Task: estimate the SCAN result for Sn2Se3 (R-3m).
Answer: density of states within about 0.2 eV of the Fermi energy 0.317 states/eV per atom

Task: estimate the SCAN result for Rh₄TiMg₃ (R3̄m).
Answer: density of states within about 0.2 eV of the Fermi energy 0.387 states/eV per atom

Task: estimate the DFT (LDA) result for PbSnZn₂Sb₄ (I4̄).
Answer: density of states within about 0.2 eV of the Fermi energy 0.077 states/eV per atom

Task: estimate the HSE03 result for GaAg (P6̄m2).
Answer: density of states within about 0.2 eV of the Fermi energy 0.220 states/eV per atom and average band velocity magnitude at EF 12.95 10⁵ m/s

Q: What does PBEsol+SOC give for GaCdBa (P6₃/mmc)?
A: The density of states within about 0.2 eV of the Fermi energy is 0.994 states/eV per atom.

Q: What does DFT-HSE06 give for W2IrCo (I4/mmm)?
A: The density of states within about 0.2 eV of the Fermi energy is 0.353 states/eV per atom and the average band velocity magnitude at EF is 8.647 10⁵ m/s.

Task: estimate the rVV10 result for Pd₂CuMg (P4/mmm) (remark: doubtful).
Answer: density of states within about 0.2 eV of the Fermi energy 0.293 states/eV per atom

Task: estimate the r2SCAN-L result for trichromium silicide (Fm3̄m) (+1.6% strain along [001], no Poisson relaxation) (remark: doubtful).
Answer: density of states within about 0.2 eV of the Fermi energy 0.518 states/eV per atom, average band velocity magnitude at EF 2.657 10⁵ m/s, spin polarisation in the vicinity of the Fermi level -88.21 %, maximum spin magnetic moment on a single atom 1.671 μ_B, E_strain 1.960 meV per atom and uniaxial stress σ (positive in tension) 4.731 GPa

Task: estimate the DFT-r2SCAN result for SnIrSe₄ (C2/m) (under biaxial strain of -0.8% in the (100) plane).
Answer: density of states within about 0.2 eV of the Fermi energy 0.625 states/eV per atom

Q: What does rev-vdW-DF2 give for ordered In₁.₅Al₀.₅Se₃ (R3) (under biaxial strain of -0.75% in the (0001) plane)?
A: The density of states within about 0.2 eV of the Fermi energy is 0.117 states/eV per atom.

Q: What does DFT-PBEsol give for Ag₂SiSe₃ (Imm2)?
A: The density of states within about 0.2 eV of the Fermi energy is 0.100 states/eV per atom, the isotropic shear modulus μ (Hill approximation) is 13.24 GPa, the isotropic Young's modulus in the Voigt–Reuss–Hill (VRH) scheme is 36.80 GPa, the νH is 0.389, the longitudinal sound speed in the polycrystalline material is 3.628 km s⁻¹ and the transverse sound velocity vt of the polycrystalline aggregate is 1.545 km s⁻¹.

Q: What does DFT-HSE06 give for InAu₂Zr (Pmmm)?
A: The density of states within about 0.2 eV of the Fermi energy is 0.467 states/eV per atom.